At the r2SCAN meta-GGA level, a neutral Sc-on-Hf antisite defect (Sc_Hf) in Sc3Hf2ZrN6 (C2/m) (supercell size: 36 atoms, reference: pure elements) (remark: doubtful) shows a formation energy of -0.68 eV.
According to PBEsol+DMFT, a Ni atom occupying a Sn lattice site (Ni_Sn) in Cu3Sn (P6_3/mmc) (site fraction 1/6) has a largest lasting moment of a d shell in the paramagnet of 0.196 μB and a largest instantaneous moment of a d shell of 0.982 μB.
At the HSE06 hybrid DFT level, the (0001) surface of La2Pd6B (R-3m) (15.4 Å thick) shows a computed band gap of 0.00 eV.
At the r2SCAN+rVV10 level, a sheet of HfSnSSe3 (Pm) (2 monolayers) shows a cleavage energy of 0.29 J/m².
At the r2SCAN+SOC level, a Hf atom occupying a Zr lattice site (Hf_Zr) in ZrIr5P (P4/mmm) (site fraction 1/4) shows a substitution energy of -0.20 eV.
According to WC, the (100) surface of IrPdGe (P4/nmm) (7.7 Å thick) has a computed band gap of 0.00 eV.
According to DFT-LDA, the (010) surface of MoCS (Cmc2_1) (5.0 Å thick) has a density of states within about 0.2 eV of the Fermi level of 0.307 states/eV per atom.
At the B3LYP level, Cs4HBr3 (Cmmm) shows a computed widest gap near the Fermi level of 4.502 eV and a computed gap between filled and empty levels of 4.502 eV.
According to MACE-MPA-0+D3(BJ) (machine-learned potential), a neutral Cu vacancy (site 1 of 2) in Cu2InAlS2Se2 (C2) (32-atom cell, from the pure elements) has a formation energy of 0.14 eV.
According to rev-vdW-DF2, TiRhPdGa (I-4m2) has a density of states within about 0.4 eV of the Fermi level of 0.576 states/eV per atom.
According to HISS, a La atom occupying a Ba lattice site (La_Ba) in Ba3Mg4Zn4 (I-42m) (site fraction 1/9) has a density of states within about 0.4 eV of the Fermi level of 0.679 states/eV per atom.
At the MACE-MPA-0 (machine-learned potential) level, the (11-20) surface of La2Pt3PdSn2 (P3m1) (6.9 Å film) shows a surface energy of 0.97 J/m².
According to HSE06 hybrid DFT, a Br atom occupying a P lattice site (Br_P) in zinc-blende AlP (doped with 12.5% bromine) has a computed widest gap near the Fermi level of 1.271 eV and a computed gap between filled and empty levels of 1.271 eV. Experimentally, undoped AlP (zincblende, F-43m) has a band gap of 2.45 eV (298 K, indirect).
At the BEEF-vdW level, the (110) surface of Mo5Ir4Rh (P4/mmm) (7.7 Å thick) shows a work function of 4.82 eV.
According to MGGAC, the (110) surface of Hf3P (I-4) (15.0 Å thick) has a density of states within about 0.2 eV of the Fermi level of 0.658 states/eV per atom.
According to r2SCAN+SOC, Pb substituting for Ge (site 1 of 3) in Rh5Ge7 (I4mm) (1 in 21) (remark: doubtful: it includes the strain energy of another functional's geometry) has a substitution energy of 0.86 eV.
At the DFT (PBEsol) level, NbPtSi (Pnma) shows a formation energy of -0.87 eV per atom.
According to DFT (PBEsol), a neutral In-on-Mg antisite defect (In_Mg) (13-fold site) in Mg6ZnIn2 (P-62m) (calculated in a cell of 27 atoms) has a density of states within about 0.4 eV of the Fermi level of 0.397 states/eV per atom.
At the PET-OMat-S (machine-learned potential) level, the (11-20) surface of ordered In0.25Al0.75As0.75Sb0.25 (P3m1) (8.3 Å thick) shows a surface energy of 0.47 J/m².
According to DFT (PBEsol), Pd2Pb (Pnma) has a density of 13.26 g/cm³, a mean distance to the nearest neighbour of 2.777 Å, a lattice constant a of 5.814 Å, a lattice constant b of 4.136 Å, a lattice constant c of 8.750 Å and a mean distance from Pb to its 10 nearest neighbours of 2.857 Å.
At the r2SCAN+SOC level, a S atom occupying a Te lattice site (S_Te) in Th3P4-type La3Te4 (site fraction 1/16) shows a density of states within about 0.4 eV of the Fermi level of 0.785 states/eV per atom.
At the optB88-vdW level, TiV5Sn2 (P-4m2) shows a density of states within about 0.4 eV of the Fermi level of 1.431 states/eV per atom.
According to BLYP, the (111) surface of NiCd3 (Pm-3m) (9.5 Å thick) (remark: doubtful: it includes the strain energy of another functional's geometry) has a surface energy of 0.20 J/m².
At the r2SCAN+D3(BJ)-ATM level, a Bi atom occupying a Ti lattice site (Bi_Ti) in n = 2 Ruddlesden–Popper Sr3Ti2O7 (site fraction 1/8) (remark: doubtful: the moment doesn't fit the electron count, so bands are partly filled on this k-mesh) shows a net spin moment of the cell of 0.778 μB and a largest spin moment on one atom of 0.145 μB.
At the HSE06 hybrid DFT level, ordered CdS0.75Se0.25 (Cm) shows a computed band gap of 1.93 eV.
At the SevenNet-l3i5 (machine-learned potential) level, a neutral Hf vacancy in HfZrCS (R3m) (28-atom cell, from the pure elements) shows a formation energy of 4.35 eV.
At the r2SCAN meta-GGA level, a Nb atom occupying a Cr lattice site (Nb_Cr) in CrN2 (P6_3/mmc) (site fraction 1/18) (remark: doubtful) shows a substitution energy of 0.24 eV.
At the SOGGA level, the (001) surface of TiNi4P2 (P42/mnm) (8.8 Å film) shows a density of states within about 0.2 eV of the Fermi level of 0.868 states/eV per atom.
According to r2SCAN meta-GGA, the (100) surface of Au4Cu4In (I4/m) (12.1 Å thick) has a surface energy of 1.14 J/m².
According to r2SCAN+SOC, neutral interstitial H (H_i) in HfZn8 (I4/mmm) (calculated in a cell of 27 atoms) has a density of states within about 0.4 eV of the Fermi level of 0.317 states/eV per atom.
At the SOGGA level, NbWMo2C2 (P2_1) shows a density of states within about 0.4 eV of the Fermi level of 0.497 states/eV per atom.
At the DFT (PBEsol) level, TeSeO4 (C222_1) (remark: doubtful: the cell and its end members may not have kept one structure) shows an energy of mixing from TeO2 and SeO2 in the P41212 structure of 10.80 meV/atom.